DFT results

Zn₂AuMg₅ (I4/mcm) by r2SCAN -> electric field gradient (EFG) V_zz at zinc nuclei -4.10 ×10²¹ V/m², η_Q(Zn) 0.11, unsigned quadrupole coupling constant (QCC) of Zn 12.1 MHz, highest ν_NQR(Zn) 3.61 MHz
AlCuKF₆ (Pnma) by r2SCAN shifted to the HSE06 gap -> long-wavelength limit of the optical refractive index n_∞ 1.41, optical permittivity ε_opt 1.99, real refractive index (589 nm) 1.42, static electronic birefringence 0.032, birefringence at 589 nm 0.035, Abbe coefficient 89
Al₂Au₂Sc (P4/nmm) by r2SCAN -> real part of the dielectric constant at a wavelength of 633 nm -0.67, optical dielectric constant (imaginary part, 633 nm) 15
Sc8RuCu2 (C2/m), 99Ru Mössbauer spectrum by r2SCAN -> ruthenium isomer shift referenced to metallic ruthenium 0.19 mm/s, e²qQ for Ru 0.53 mm/s, electric field gradient (EFG) V_zz at ruthenium nuclei 6.83 ×10²¹ V/m², η_Q(Ru) 0.69